Computed values

* cyclo[C(CH)CH(O)CHCCCH] adsorbed on Ru(10-11): rev-vdW-DF2 minimum bond length from adsorbed-species carbon to surface ruthenium 2.06 Å, minimum bond length from adsorbed-species oxygen to surface ruthenium 2.12 Å, longest C–C bond in the adsorbed species 1.54 Å, C–O bond length in the adsorbate 1.47 Å